First-principles data

* YAg2GaSi (Cmcm): MACE-MPA-0 (machine-learned potential) formation enthalpy -0.39 eV atom⁻¹